Simulation summary

4H-SiC in P63mc, interstitial N, 4H polytype, charge -1 by r²SCAN -> Bader atomic charge at a single C site (distance to defect centre: 3.3 Å) -2.73 e, Bader atomic charge at a single Si site (distance to defect centre: 3.3 Å) 2.72 e, Bader atomic charge at a single Si site (distance to defect centre: 3.6 Å) 2.77 e, average partial charge from Bader analysis of 2 carbon atoms 3.8 Å away from the defect center -2.76 e
clean (111) surface of copper in comparison with amorphous SiO₂ bearing 4.1 OH per square nanometer, initial uptake of MoCl5 after the inhibitor butanethiol (100 Pa; a layer with a one-molecule gap in each cell wherever it stays), partial pressure of the precursor: 10 Pa by transition-state theory on optB88-vdW//r2SCAN+rVV10 (no better than guessing on published processes) (remark: r2SCAN+rVV10 missed its lab check on sticking probabilities; first steps on ideal surfaces, not a film's selectivity; one patch of a glass that a learned potential made; the limits are for a further step that takes 1 s or no time; the slab has a lower form; this approach missed its lab check on selectivity) -> log10 uptake-rate ratio, Cu(111) over SiO₂, at 250 °C (lower bound) -2.2, upper bound on log10 of the uptake-rate ratio, Cu(111) to SiO₂, at 250 °C 0.0
ruthenium monoaluminide (RuAl) in Pm3̄m, under (123)[1̄1̄1] shear, all other stress components relaxed by r²SCAN -> elastic strain energy per atom at a shear strain of 1.4% 0.8 meV/atom, elastic strain energy per atom at a shear strain of 3.5% 5.1 meV/atom, elastic strain energy per atom at a shear strain of 7% 20.2 meV/atom, elastic strain energy per atom at a shear strain of 10.5% 44.9 meV/atom, elastic strain energy per atom at a shear strain of 14% 78.2 meV/atom, elastic strain energy per atom at a shear strain of 17.5% 119.2 meV/atom
thermal ALD of WSi2 on Si-terminated tetragonal WSi2(112) from W(CO)6, then SiH3N(CH3)2, doses: 10 Pa for 2 s then 100 Pa for 10 s, with 5 s purges by a mean-field microkinetic model on optB88-vdW//rev-vdW-DF2 (worse than guessing on published processes) (remark: this model missed its lab check; growth from the precursor alone may be false; the model has no sink for the precursor's carbon, so any that stays limits growth; saturation is unsure, as dense layers rebuild the surface; unlimited, CVD-like growth from an endless supply of gas, with solid SiC favoured) -> net Si growth per cycle at 300 °C 2.8 atoms/nm², net W growth per cycle at 300 °C 1.4 atoms/nm², net Si growth per cycle at 400 °C 3.4 atoms/nm², net W growth per cycle at 400 °C 1.7 atoms/nm²
clean TiN(100), MoOCl4 adsorbed on a full inhibitor layer of butanal (bound by butanal → C4H7O* + ½ H2; 5.6 per nm²), 1.78 nm² supercell by transition-state theory on r2SCAN+rVV10 (remark: not checked against measurements; each molecule is taken to wait as the bound ion; the adsorbed precursor is ionized, so this holds only at about one per cell; with estimated vibrations) -> activation energy for molecular desorption from the Arrhenius equation at 400 °C 1.56 eV, log10 A (s⁻¹), molecular desorption, 400 °C 16.6, log10 of the rate constant for non-dissociative desorption in s⁻¹ at 250 °C 1.5, log10 of the rate constant for non-dissociative desorption in s⁻¹ at 400 °C 4.9, log10 of the rate constant for non-dissociative desorption in s⁻¹ at 550 °C 7.0
AuAl2 in Fm-3m, Au on Al's site by RPBE + dilute-defect thermodynamics with r2SCAN vibrations (remark: not checked against measurements) -> log10 c_eq (per lattice site) at 400 °C, stoichiometric composition -8.3, log₁₀ of the thermal-equilibrium defect concentration per lattice site at 400 °C for an 0.2 at.% Al excess -13.8, log₁₀ of the thermal-equilibrium defect concentration per lattice site at 400 °C for an 0.2 at.% Au excess -2.7
gas-phase reaction TiCl4(NH2Me) → TiCl4 + MeNH2 by ωB97M-V//PBE0-D3(BJ) (remark: not checked against measurements) -> bond strength as the dissociation enthalpy at T = 298 K 79.0 kJ/mol, Gibbs free energy of reaction at 298 K and 1 bar 33 kJ/mol, Gibbs free energy of reaction at 500 K and 1 bar 1 kJ/mol, Gibbs free energy of reaction at 700 K and 1 bar -30 kJ/mol
shorted metal-ferroelectric-metal structure of Pca2_1 HfO₂(001) with Al(111) as top and bottom electrodes, 8 cation layers, mismatch taken up by straining the fcc Al, abrupt interfaces, no domain walls, P = 0 taken at cubic fluorite by PBEsol in Quantum ESPRESSO on r2SCAN+rVV10 geometries (remark: the same calculation in HSE06 missed its lab check; the electrode is strained by up to 7.3%) -> electron SBH at the interface on the tail side of the polarization vector 1.56 eV, Schottky barrier for electrons Φ_Bn (P toward the contact) 1.59 eV, hole Schottky barrier height with polarization pointing away from the interface 2.84 eV, hole Schottky barrier height with polarization pointing toward the interface 2.81 eV
elementary step SiH₃N(C(CH₃)(NCH₃))(CH₃)* → SiH₃* + Me-amd* on the (111) surface of copper, Me-amd: N,N'-dimethylacetamidinate by harmonic transition-state theory on r2SCAN+rVV10//rev-vdW-DF2 (remark: the same calculation in rev-vdW-DF2 missed its lab check on barriers; it probably has a faster way to split) -> log10(k_f/s⁻¹) at 200 °C 8.0, log10(k_f/s⁻¹) at 300 °C 8.8, log10(k_f/s⁻¹) at 400 °C 9.4, log10(k_rev/s⁻¹) at 300 °C, per site at unit coverages 6.0, log₁₀ of the surface reaction probability per collision from the gas phase at 300 °C 0.0
polar o-HfO₂ with 6.25% of the cations replaced by Nd and 1.56% of the O sites left vacant as compensation, (001) film, equibiaxial strain +2%, one SQS realization, cell contents Hf₃₀Nd₂O₆₃ by r2SCAN+rVV10 -> mean Z* of Nd 4.12 e, mean Z* of Hf 5.17 e, mean Z* of O -2.59 e
m-zirconium oxide, Si at the Zr position (SiZr), charge 0, atom: O with 1 Si at 1.64 Å and 2 Zr at 2.18 to 2.23 Å, 1.6 Å from the defect by PBEsol ΔSCF on r2SCAN geometries (remark: such values missed their lab check) -> O 1s BE shift referenced to the same crystallographic site in the pristine host 0.98 eV, O 1s core-level binding energy shift relative to the average over O sites in the perfect crystal 0.75 eV
lone Cu ad-atom on Mo(100) by GGA-PBEsol (remark: the same calculation in r2SCAN+rVV10 missed its lab check on metal adatoms) -> adatom binding energy relative to the free atom (negative = bound) -4.173 eV
bare amorphous InGaZnO4, F atom (bonded to Ga of the surface; F-surface Ga 1.86 Å) of reacted NF3 (split into NO (with O from the slab, on O), F (on In and Zn) and 2 × F (on Ga)), coverage 0.86 per nm² by r2SCAN+rVV10 (remark: one small patch, and a learned potential made the glass; other products may be lower) -> z coordinate relative to the highest non-hydrogen atom of the slab without adsorbate -1.4 angstrom
polar orthorhombic (Pca21) ZrO₂ with N on 3.12% of the anion sites and compensating vacancies on 1.56% of the O sites, zero stress, Zr₃₂O₆₁N₂ supercell, single domain, axis 1 ∥ long axis, axis 3 ∥ P (fluorite reference) by HSE (remark: not checked against measurements) -> stiffness tensor element c44 85 GPa, stiffness tensor element c55 79 GPa, stiffness tensor element c66 113 GPa
conversion of cyclo[CH(SiI₂)CHCHCHCH]* to cyclo[CH(SiI)CHCHCHCH]* + I* over IrSi(011) (Si-terminated, axes chosen so that b < a < c) by optB88-vdW//rev-vdW-DF2 (remark: the same calculation in rev-vdW-DF2 missed its lab check) -> reaction barrier measured from the adsorbed reactant 0.11 eV
polar orthorhombic (Pca21) Hf0.5Zr0.5O2 with Ce on 6.25% of the cation sites, (111) film at -3% biaxial strain, one quasi-random Hf15Zr15Ce2O64 cell, single domain, axis 1 the long one and 3 along the polarization as counted from fluorite by DFT-LDA (remark: not checked against measurements) -> substrate-clamped piezoelectric constant d33,f in the out-of-plane direction -4.53 pm/V
Me-amd transfer from adsorbed Al(CH₃CH(CH₂)CH₃)2(Me-amd) to the Al/Co-terminated CoAl(110) surface (leaving adsorbed Al(CH₃CH(CH₂)CH₃)2), Me-amd: N,N'-dimethylacetamidinate by rev-vdW-DF2 -> r(Al···N) of the scissile bond in the transition structure 2.71 angstrom, magnitude of the imaginary frequency at the transition state in the rigid-slab approximation 47 cm-1, net adsorbate charge at the transition state from Bader analysis -0.26 e, zero-point vibrational energy correction to the forward reaction barrier 0.00 eV
e + MgH(NH₂) → NH₂ + MgH+ + 2e (dissociative ionization, gas phase) by PBE0-D3(BJ)//ωB97X-D3(BJ) (remark: not checked against measurements) -> thermodynamic threshold energy at 0 K 10.48 eV
isolated He⁰–In⁰ atom pair, lowest-energy electronic state found by scalar-relativistic r2SCAN -> HOMO eigenvalue at an interatomic distance of 0.7 Å -4.55 eV, HOMO eigenvalue at an interatomic distance of 0.8 Å -4.24 eV, HOMO eigenvalue at an interatomic distance of 0.9 Å -3.98 eV, HOMO eigenvalue at an interatomic distance of 1 Å -3.78 eV, HOMO eigenvalue at an interatomic distance of 1.1 Å -3.63 eV, HOMO eigenvalue at an interatomic distance of 1.2 Å -3.51 eV
surface reaction Si₃H₈(ads) + Br(ads) → SiH₃SiH₂SiH₂(ads) + HBr(ads) on Si-terminated C49 TiSi₂(021) (a < c < b setting) by RPBE//rev-vdW-DF2 (remark: not checked against measurements; an adsorbate has partly split) -> reaction energy for separately adsorbed reactants and products 0.70 eV
an adlayer of CN on Si-terminated CoSi2(111), 1.12 nm² cell by r2SCAN+rVV10//rev-vdW-DF2 (remark: not checked against measurements; at best metastable in rev-vdW-DF2) -> average formation energy ΔE_form per adsorbed species at 9.9 adsorbates/nm², with gaseous CH₄, NH₃ and H₂ as references 2.96 eV
Ni(CH₃N(CH₃)CH₂C(CH₃)O)* → Ni* + CH₃N(CH₃)CH₂C(CH₃)O* on the Si-terminated NiSi₂(111) surface by RPBE//rev-vdW-DF2 (remark: this method puts whole depositions too far uphill) -> reaction energy for separately adsorbed reactants and products 0.17 eV
Al(hfac)(CH3) adsorbed on Al-terminated θ-CuAl2(001), hfac: hexafluoroacetylacetonate by r2SCAN+rVV10//rev-vdW-DF2 (remark: the same calculation in rev-vdW-DF2 missed its lab check) -> formation energy with Al(s), CH₄(g), H₂O(g), HF(g) and H₂(g) as reference species 6.88 eV
the gas-phase reaction AlH2(N(CH3)2) → AlH3 + CH3NCH2 by transition-state theory on ωB97M(2)//PBE0-D3(BJ) with Lindemann falloff (remark: the same calculation in ωB97M-V missed its lab check on main-group rates; the saddle lies below the separated products) -> log₁₀ of the unimolecular rate constant k_uni (s⁻¹) at 300 °C in 100 Pa of N₂ -1.7
free-standing (111) slab of monoclinic (P21/c) Hf₀.₅Zr₀.₅O₂ with 5 cation layers, alternating Hf/Zr layers, coverage of 4 H₂O per 49 Å² surface cell on each side by r2SCAN+rVV10 (remark: not checked against measurements; sensitive to the arrangement of H; the k-mesh can miss a band edge) -> electron affinity from the bulk band edge for the surface with the higher vacuum level 2.14 eV, electron affinity E_vac − E_C (bulk E_C, lower of the two faces' vacuum levels) 2.03 eV
Au₂TiAl intermetallic in Fm3̄m by HSE (remark: not checked against measurements; the lattice has imaginary phonons at 295 K in one or more functionals; this method has a lower state, which isn't used) -> spin-summed Fermi surface area 22.7 Å⁻², Fermi velocity averaged over the Fermi surface 7.26 ×10⁵ m/s, density of states at the Fermi level 0.335 states/(eV atom)
*CH₃C(CH₂)OH → *CH₃C(CH)OH + *H over Ir(111) by r2SCAN+rVV10//rev-vdW-DF2 (remark: the same calculation in rev-vdW-DF2 missed its lab check) -> reaction barrier measured from the adsorbed reactant 0.51 eV, transition-state energy relative to the gas-phase reactant -1.38 eV
first intermediate in the aqueous cleavage of the Ge-O bond of Ge(OH)3-OSi(OH)3 (a cluster model of SiGe's oxide) by HF with H3O⁺, 3 further explicit waters, etchant at 1 mol/L, its parts already together, associative path; at this point: adduct by ωB97M-V/SMD//B3LYP-D4 -> Wiberg bond index of the Ge–O bond to the leaving group 0.51, IAO partial charge of the central Ge 1.78 e, IAO charge q(O) of the leaving atom -0.98 e, Wiberg bond index (WBI) for the new Ge-F bond 0.49
SiHCl₃* → SiHCl₂* + Cl* on the Si-terminated NbSi₂(101̄2) surface by r2SCAN+rVV10//rev-vdW-DF2 (remark: not checked against measurements) -> reaction energy for separately adsorbed reactants and products -1.18 eV
w-GaN:In with In at 25% of cation sites, zero stress, single Ga₃₆In₁₂N₄₈ SQS, lowest-energy unconstrained switching path found, 48 f.u. reversed by HSE06 on r2SCAN+rVV10 geometries (remark: not checked against measurements) -> barrier height for polarization switching 106.5 meV per formula unit
alpha-cristobalite SiO₂ (101) surface, single silanol coverage 4.9 /nm², reaction O-SiH(NMe2)2* + N2O → O-Si(NMe2)2(OH)* + N2 (oxidant's insertion; following O-H* + SiH(NMe2)3 → O-SiH(NMe2)2* + HNMe2; the grafted Si is bonded to one O of the surface), 1.63 nm² surface cell by rev-vdW-DF2//r2SCAN+rVV10 (remark: not checked against measurements) -> energy barrier measured from the adsorbed state 1.91 eV, ΔE_TS with reactants at infinite separation as reference 1.62 eV, E_a,rev (from adsorbed products) 5.41 eV, ΔE‡_overall, largest rise from any state to a subsequent one, desorption step included 1.91 eV
polar o-Hf₀.₅Zr₀.₅O₂ with 6.25% of the cations replaced by Y and 1.56% of the O sites left vacant as compensation, polar-phase (111) in-plane lattice, ε_∥ = -1%, this phase in its lowest-energy epitaxial orientation, single quasirandom Hf₁₅Zr₁₅Y₂O₆₃ supercell by r2SCAN+rVV10 -> cell volume divided by the number of cation sites 33.51 Å³, σ_in-plane, mean (+ tensile, − compressive) -3.6 GPa